First-principles data

LAK on r2SCAN geometries run on amorphous gallium-zinc oxide (1:1 Ga:Zn), Zn atom (neighbours O at 1.94, 1.95, 2.05, 2.28 and 2.28 Å; nearest metal Zn at 2.76 Å; 4.37 Å from the defect) at an O vacancy (charge +1; the missing O was bonded to 2 Ga and 1 Zn; nearest metals Ga at 1.6 Å, Zn at 2.6 Å, Ga at 2.7 Å, Ga at 3.1 Å and Zn at 3.2 Å) (remark: not checked against measurements; a learned potential made the glass; the isotropic part lacks core polarization; this form is never the stable one in HSE06) finished: ⁶⁷Zn isotropic hyperfine parameter A_iso = 13.0 MHz, principal ⁶⁷Zn HFCC (smallest in magnitude) = 12.1 MHz, ⁶⁷Zn hyperfine principal value (intermediate in magnitude) = 12.5 MHz, principal ⁶⁷Zn hyperfine coupling constant of largest magnitude = 14.3 MHz
ωB97M-V//ωB97X-D3(BJ) run on dissociative electron attachment to gas-phase TeH(NCO) producing TeH⁻ and NCO (remark: not checked against measurements) finished: thermodynamic threshold energy at 0 K = 0.39 eV
r2SCAN run on monoclinic hafnium dioxide, niobium–vacancy complex (Nb_Hf–V_O), 4-fold Hf-coordinated O site, mean distance 2.20 Å, total magnetic moment 0 μB for q = +1 and 1 μB for q = 0 (remark: the host also self-traps holes; such barriers missed their lab check, and real ones can be far lower) finished: ΔEb for hole capture, q = 0 (classical, from potential energy curves along the configuration coordinate) = 1.81 eV, non-radiative hole-capture barrier by Marcus theory, starting from charge state 0 = 1.83 eV
r2SCAN+rVV10 run on a-TiO2, one H2O molecule, at the transition state in the bottleneck of one simulation cell, centered 2.04 Å from the nearest atom of the unperturbed glass, shortest contact H···O 1.59 Å (remark: a learned potential made the glass; for the intact gas, which may also react with the glass; the gas only turns or shifts at the saddle; a lower path may be missing) finished: rigid-host harmonic frequency ω of guest mode 7 (in descending order of frequency) = 400 cm-1, rigid-host harmonic frequency ω of guest mode 8 (in descending order of frequency) = 330 cm-1
HSE06 (relaxed in HSE06) run on interstitial H in amorphous In-Ga-Zn oxide (In:Ga:Zn = 2:1:1), 171-atom sample no. 1, Fermi level at the conduction band minimum, against ½H2 (remark: a learned potential made the glass; the activation energy is too high, to judge by measurements) finished: E_form,min + E_mig (long-range), charge +1 = 0.16 eV
HSE06-D3(BJ)//r2SCAN+rVV10 run on β-Si3N4(0001) with a NH2 coverage of 6.0 nm⁻² and a NH coverage of 6.0 nm⁻², etch step (*N)2SiF2 + H(g) → (*N)SiHF2 + *N• (H• breaking the Si-N back bond, from the Si side; once the site has reacted with 1 HF; the site also has a dative bond to *NH2), 1.50 nm² surface cell (remark: not checked against measurements; other bonds change too) finished: ΔE (separated reactants → product, best site) = 0.39 eV
rev-vdW-DF2 run on CCHC(C)CHCHCC on CO/Ru(0001) at a precoverage of 3.9 CO/nm², surface cell area 1.02 nm² finished: Bader net charge Q_ads = -1.50 e, ΔΦ_ads = -0.66 eV, highest harmonic vibrational frequency of the adsorbate = 3064 cm-1
CCSD(T)//ωB97X-D3(BJ) run on gas-phase dissociation AsH2(OMe) → AsH(OMe) + H (remark: not checked against measurements) finished: bond dissociation energy at 0 K = 2.98 eV
scalar-relativistic Hartree-Fock run on He + Se system (two neutral atoms in free space), lowest state found, E(AB) − E(A) − E(B) (remark: not checked against measurements) finished: two-body interaction energy at 0.7 Å separation = 57.67 eV, two-body interaction energy at 0.8 Å separation = 34.29 eV, two-body interaction energy at 0.9 Å separation = 20.78 eV, two-body interaction energy at 1 Å separation = 12.98 eV, two-body interaction energy at 1.1 Å separation = 8.470 eV, two-body interaction energy at 1.2 Å separation = 5.859 eV
PBE0-D3(BJ) run on gaseous NbHCl4 finished: molecular dipole = 0.32 D, energy of the highest occupied molecular orbital = -8.58 eV, computed HOMO–LUMO gap = 4.79 eV, zero-point energy (ZPE) = 34.2 kJ/mol, S⦵(298 K) = 376 J/(mol K), harmonic vibrational frequency of the most intense IR band = 420 cm-1
r2SCAN-D4//ωB97X-D3(BJ) run on the gas-phase dissociative electron attachment e⁻ + SiOF(OH) → SiOF⁻ + OH (remark: not checked against measurements) finished: thermodynamic threshold energy at 0 K = 2.43 eV
B3LYP-D4/C-PCM run on first intermediate of Si-N bond cleavage by H2F3⁻ in the silicon nitride cluster model SiF3-N(SiH3)2 in aqueous solution, 3 further explicit waters, etchant at 1 mol/L, associative path; at this point: adduct finished: distance between the central Si and the leaving N = 1.731 Å
LAK on r2SCAN geometries run on amorphous In-Ga-Zn oxide (In:Ga:Zn = 1:3:6), Zn atom (bonded to 4 O at 1.90 to 2.14 Å), defect-free, quenched sample 4 (remark: such values missed their lab check; a learned potential made the glass) finished: ⁶⁷Zn quadrupolar coupling constant C_Q = 27.4 MHz
RPBE//rev-vdW-DF2 run on surface reaction SiF3N(CH3)2(a) → N(CH3)2(a) + SiF3(a) on Si-terminated MnP-structured RhSi(011) (axes b < a < c) (remark: the reactant is unbound in this method, so this means little) finished: activation energy (Ea) relative to the adsorbed reactant state = 0.41 eV
HSE06-D3(BJ)//r2SCAN+rVV10 with a ωB97M-V cluster correction run on 2×1-reconstructed Si(001), otherwise H-terminated, reaction GeCl4(g) → GeCl3* + Cl* (dissociative adsorption) at the two atoms of one dimer (bare Si and bare Si), 2.36 nm² surface cell (remark: r2SCAN+rVV10 missed its lab check on barriers) finished: Ea from the adsorbed state = 0.28 eV, ETS relative to separated reactants = -0.26 eV, reverse barrier height Eb,rev = 3.21 eV, max(Ej − Ei) over all states i and later states j of the reaction path = 0.28 eV
LAK run on CaAuIn2 (Cmcm), r2SCAN structure, axes a < c < b finished: G/A (ballistic) across (111) = 0.391 ×10¹⁵ S/m²